First-principles data

r²SCAN-D4/SMD//B3LYP-D4 run on the aqueous cleavage of the Si-B bond of Si(OH)3-BH3⁻ (a cluster model of boron-doped silicon) by F⁻, 3 further explicit waters, etchant at 1 mol/L, dissociative path (remark: this method missed its lab check; continuum solvation is poor at so high a charge) finished: largest free energy barrier at 25 °C measured from the reactants or any preceding minimum = 126.4 kJ/mol, common logarithm of the transition-state theory (TST) rate per bond per second in 1 molar etchant at 25 °C = -9.4
DD-r²SCAN run on rutile (TiO2), Tc_Ti center, net spin 3 μB at charge -2 and 4 μB at charge -3 (remark: depends on the cell's size; such values missed their lab check) finished: effective phonon energy ħΩ in charge state -2, along the -2/-3 configuration coordinate = 38 meV, lattice relaxation energy in charge state -3, starting from the relaxed structure of charge state -2 = 0.40 eV, Huang–Rhys factor in charge state -3, starting from the geometry of charge state -2 = 7.2, effective phonon energy ħΩ in charge state -3, along the -2/-3 configuration coordinate = 33 meV
harmonic transition-state theory on RPBE//rev-vdW-DF2 run on reaction Ru(C6H6)(chd)* → Ru(cyclo[CCHCHCHCHCH])(chd)* + H* on Al-terminated RuAl(100) precovered with 4.3 C2H5 per nm², 1.61 nm² cell, chd: 1,3-cyclohexadiene (remark: the barrier may be too high, as the path starts above the reactants' lowest state; the barrier may be too low, as DFT didn't follow the whole path; may be too fast, as any rise to the separated fragments isn't counted; the reactant is unbound in this method, so this means little) finished: log10 of the forward rate constant in s⁻¹ at 200 °C = -17.0, log10 of the forward rate constant in s⁻¹ at 300 °C = -12.0, log10 of the forward rate constant in s⁻¹ at 400 °C = -8.5
DD-r²SCAN run on 4H-SiC, C_i-S_C complex, on the hexagonal site of C, net spin 0 μB at charge 0 and 1 μB at charge -1 (remark: it has rearranged away from the named sites) finished: generalised configuration coordinate offset ΔQ between the 0 and -1 charge states = 1.14 amu^½ Å, maximum displacement of any atom between the q = 0 and q = -1 geometries = 0.14 Å
r²SCAN+rVV10//rev-vdW-DF2 run on reaction Ir(C2H4)2(Cp)* → Ir(C2H4)2* + (Cp)* on Ir(111) precovered with 3.7 NH per nm², 1.61 nm² cell (remark: the same calculation in rev-vdW-DF2 missed its lab check on clean surfaces' barriers; the layer has a lower arrangement that the search missed; the search may have missed a lower arrangement of the layer; a lower path, on which other bonds change too, may exist; the clean surface's value is doubtful; the saddle is mainly another motion than the bond's breaking; it binds differently on the clean surface) finished: ΔΔE_TS (covered − clean, each vs. gas phase) = 1.30 eV
optB86b-vdW run on bilayer of GaSe-type In2SSe (S-In-In-Se from the bottom) in AbbA CaaC stacking, sites lettered from the bottom, anions in capitals (remark: not checked against measurements) finished: E_VBM − E_vac (top side) = -5.844 eV, conduction band minimum relative to the top vacuum level = -4.693 eV
r2SCAN meta-GGA run on Rh (space group Fm-3m), cleavage through a sheet of interstitial H in the (111) plane, 8.0 H per nm² or 1 per 2 primitive cells of the plane, neutral cell, cut between atomic planes 2.19 Å apart finished: relaxed ΔW_sep per H atom (bulk-to-surface E_seg, negative if embrittling) = -0.83 eV, relative change in relaxed W_sep vs. the pure crystal = -23.3 %
HSE06 hybrid DFT run on monoclinic ZrO2 (space group P21/c), In on Zr's site, charge +1, spin 1, about C1 symmetry, nucleus: O with 2 Zr at 2.17 to 2.32 Å and 1 In at 2.21 Å, with the most spin (remark: a lower, rearranged state exists) finished: net p-electron spin within the atom's projector augmented-wave sphere = 0.688 electrons
DD-r²SCAN run on cubic Y2O3, Ge_Y-F_O complex, in its lowest form at each charge (remark: the supercell may bias an open shell's anisotropy; not checked against measurements) finished: minimum dE_f/dε over defect orientations for biaxial tensile strain in the (001) plane, q = -1, E_F at the VBM = -95 meV/%, maximum dE_f/dε over defect orientations for biaxial tensile strain in the (001) plane, q = -1, E_F at the VBM = -38 meV/%, lowest slope of formation energy vs. tensile strain among defect orientations, uniaxial stress along [110], charge -1, Fermi level at the valence band maximum = -61 meV/%, max. dE_f/dε over orientations (uniaxial stress ∥ [110], tensile ε > 0, q = -1, E_F = E_VBM) = 22 meV/%
r2SCAN meta-GGA run on Al-site Mg at the [001] symmetric tilt Σ5 (310) boundary in the L1₂ intermetallic Al3Sc, one solute atom per 1.06 nm² (remark: not checked against measurements) finished: E_seg,min (from a substitutional site in bulk Al3Sc, negative if bound) = -0.34 eV
LAK on r²SCAN geometries run on amorphous InGaZnO_x (In/Ga/Zn molar ratio 1/1/2), O atom (neighbours Zn at 1.88 Å (which has 3 O), Zn at 1.88 Å (3 O), Zn at 1.99 Å (3 O), In at 2.28 Å (5 O); 2.93 Å from the defect) at an O vacancy holding one H (charge +1; as H on metal; the missing O was bonded to 1 Ga and 2 Zn; nearest metals Ga at 1.9 Å, Zn at 1.9 Å, Zn at 2.5 Å, Ga at 3.3 Å and Zn at 3.4 Å) (remark: such values missed their lab check; a learned potential made the glass) finished: ¹⁷O quadrupolar coupling constant C_Q = -1.88 MHz, quadrupolar asymmetry parameter η_Q = 0.47
PBEsol on HSE06 geometries run on zinc-blende GaAs (space group F-43m), interstitial Pt, charge +1, spin 1/2, about C1 symmetry, nucleus: As with 4 Ga at 2.45 to 2.46 Å, 3.77 Å from the atom with the most spin finished: site spin magnetisation (Voronoi-cell integration) = 0.017 electrons